With DD-PBE0 on HSE06 geometries, we obtain for the Ca_{Ga}–Hᵢ complex in gallium(III) nitride (GaN) (charge +1, spin 1/2, about C1 symmetry, nucleus: Ga with 4 N at 1.92 to 1.96 Å, 1.96 Å from the atom with the most spin) a nuclear quadrupole coupling constant (NQCC) of gallium-69 of 19.8 MHz and a N↑ − N↓ in the atom's Voronoi cell of -0.006 electrons.